When Zr6NiGa2 (space group #189) (at 6 GPa) is calculated with HSE12s, the cell volume per atom is 19.1 Å3/atom.